Simulation summary

According to DFT (PBEsol), CoNaO₂ in Pmmn has a density of states N(E) averaged over approximately EF ± 0.2 eV of 0.772 states/eV per atom, a DOS spin polarization near EF of -67.59 % and a largest on-site spin moment of 0.565 μB.
At the RPBE level, the (11-20) surface of wurtzite AlAs in P63mc (8.1 Å film) shows a CBM depth below vacuum of 3.52 eV. When AlAs (F-43m) is measured, the electron affinity is 3.5 eV (300 K).
According to DFT (PBEsol), neutral antisite Si on the Ge sublattice (site 5 of 5) in ordered Sn₀.₁₂₅Ge₀.₆₂₅Si₀.₂₅ in P3m1 (32-atom host supercell, chemical potentials taken from the elemental phases) (remark: doubtful: it includes the strain energy of another functional's geometry) has a formation energy of 0.14 eV.
According to DFT-LDA, the (112̄0) face of ordered Ta₀.₅Nb₀.₅C in R3̄m (t_film = 4.7 Å) has a specific surface energy of 3.85 J m-2.
According to DFT (PBE), the (11-20) surface of Pd2BiSb in P-6m2 (8.4 Å film) has a density of states N(E) averaged over approximately EF ± 0.2 eV of 0.492 states/eV per atom.
At the DFT (PBE) level, the (112̄0) face of Ge₂SiC in P3m1 (t_film = 3.6 Å) shows a valence band maximum below the vacuum level of 4.40 eV.
At the r2SCAN meta-GGA level, zinc-blende InSb shows an a-axis length of 6.560 angstrom. Experimentally, InSb (F-43m) has a = 6.48 Å (300 K).
According to PBE+D3, As substituting for S in CuBiSCl2 in Cmcm (1 in 6) (remark: doubtful: the moment doesn't fit the electron count, so bands are partly filled on this k-mesh) has a total spin moment per cell of 0.509 μB and a largest on-site spin moment of 0.108 μB.